Computed values

The reaction O-H* + MgCp2 → O-Mg(C5H5)* + CpH (first ligand exchange) on OH-covered a-SiO2 with 4.1 OH sites per nm² (1.45 nm² cell) was studied in r²SCAN+rVV10 (remark: one patch of a glass that a learned potential made; the reference surface relaxed to a lower form), where its zero-point correction to the activation barrier (from the adsorbed state) equals -0.11 eV, its zero-point correction to the transition-state energy (relative to the separated reactants) equals -0.14 eV and its zero-point correction to the reaction energy (from the separated reactants to the separated products) equals -0.03 eV.

The reaction SiH2CH3* → SiH(CH3)* + H* (decomposition of an adsorbed fragment; the group's H moves to a surface Si atom that is three or more bonds from its site, and its Si atom bonds to a surface Ge atom that is two bonds from its site) at the two atoms of one dimer (Si-SiH2CH3 and Si-H) on otherwise clean pseudomorphic Si0.5Ge0.5(001)-2×1 on Si (−2.0% in-plane strain) (2.36 nm² cell) was studied in r²SCAN+rVV10 (remark: a structure isn't fully relaxed; one random arrangement of the alloy; the reference surface relaxed to a lower form), where its zero-point correction to the activation barrier equals -0.11 eV.

Within r²SCAN+rVV10, the etch step (*N)2(*NH)SiF + HF(g) + NH3(g) → (*N)2SiF2···*NH2 + NH3(g) (HF adding across the Si-N back bond (to *NH), with NH3 as the proton's relay) on β-Si3N4(0001) with surface densities of 6.0 OH/nm² and 6.0 NH/nm² (1.50 nm² cell) (remark: the surface is metastable, as it has a lower form) is found to have a zero-point correction to the activation barrier (from the adsorbed state) of -0.04 eV, a zero-point correction to the transition-state energy (relative to the separated reactants) of 0.13 eV and a zero-point correction to the reaction energy (from the separated reactants to the separated products) of 0.15 eV.

The etch step *InCl + Cl2(g) → *InCl-Cl + Cl (on 1 As), where Cl is shared with In (Cl2 splitting its Cl-Cl bond; once the site has reacted with 1 Cl2) on bare (110) facet of InAs (1.57 nm² cell) was studied in r²SCAN+rVV10 (remark: the saddle covers only a later part of the step), where its zero-point correction to the activation barrier (from the start of the path) equals -0.01 eV and its zero-point correction to the transition-state energy (relative to the separated reactants) equals 0.02 eV.